Calculated properties

At the DFT (r2SCAN) level, ZrN [Fm-3m] (in compression along [111], other stresses relaxed) shows a d(Zr–N) of the most stretched bond at compressive strain ε_c = 0% of 2.293 Å, a d(Zr–N) of the most stretched bond at compressive strain ε_c = 0.8% of 2.291 Å, a d(Zr–N) of the most stretched bond at compressive strain ε_c = 2% of 2.287 Å, a d(Zr–N) of the most stretched bond at compressive strain ε_c = 4% of 2.282 Å, a d(Zr–N) of the most stretched bond at compressive strain ε_c = 6% of 2.277 Å and a d(Zr–N) of the most stretched bond at compressive strain ε_c = 8% of 2.272 Å.